## Ir3 P2 Sr1 [No. 12]
r²SCAN results
nearest neighbours (Ir–P): 2.27 Å
nearest neighbours (Sr–P): 2.97 Å
nearest neighbours (Sr–Ir): 3.04 Å

## L12 FeNi₃ [No. 221]
r²SCAN results
nearest neighbours (Fe–Ni): 2.48 Å

## B1 Be2 Br1 O3 [No. 167]
r²SCAN results
nearest neighbours (B–O): 1.37 Å
nearest neighbours (Be–O): 1.60 Å
nearest neighbours (Be–Br): 2.31 Å

## Fe3 Hf2 Ir1 [No. 194]
r²SCAN results
nearest neighbours (Fe–Fe): 2.40 Å
nearest neighbours (Fe–Ir): 2.56 Å
nearest neighbours (Hf–Ir): 2.91 Å

## Co9 Mg2 Sc1 [No. 166]
r²SCAN results
nearest neighbours (Co–Co): 2.39 Å
nearest neighbours (Sc–Co): 2.78 Å
nearest neighbours (Mg–Co): 2.80 Å

## Ca4 O9 V2 [No. 165]
r²SCAN results
nearest neighbours (V–O): 1.78 Å
nearest neighbours (Ca–O): 2.21 Å

## C12H12F6N4Si [P-1]
r2SCAN+rVV10 results
nearest neighbours (N–H): 1.03 Å
nearest neighbours (C–H): 1.07 Å
nearest neighbours (C–N): 1.32 Å
nearest neighbours (C–C): 1.36 Å
nearest neighbours (H–F): 1.67 Å
nearest neighbours (Si–F): 1.69 Å

## Cr1 P2 Ru1 [No. 36]
r²SCAN results
nearest neighbours (Cr–P): 2.28 Å
nearest neighbours (Ru–P): 2.36 Å

## Mg6 Zn5 [No. 12]
r²SCAN results
nearest neighbours (Mg–Zn): 2.73 Å
nearest neighbours (Zn–Zn): 2.76 Å

## YMgSi [Pnma]
r²SCAN results
nearest neighbours (Mg–Si): 2.72 Å
nearest neighbours (Y–Si): 3.00 Å

## Al1 Pd4 Si3 Y2 [No. 115]
r²SCAN results
nearest neighbours (Pd–Si): 2.38 Å
nearest neighbours (Pd–Al): 2.48 Å
nearest neighbours (Y–Si): 3.15 Å

## Ba1 La1 Ni2 Sb2 [No. 164]
r2SCAN+rVV10 results
nearest neighbours (Ni–Sb): 2.53 Å
nearest neighbours (La–Ni): 3.24 Å
nearest neighbours (Ba–Sb): 3.52 Å